compound; symmetry; functional; remark; energy of mixing ΔE_mix (reference states: NiCu and NiMn, both in space group Pmmn) [meV atom⁻¹]
CuMnNi2; C2/c, #15; AM05; "not the ground state; doubtful: it includes the strain energy of another functional's geometry"; 69.12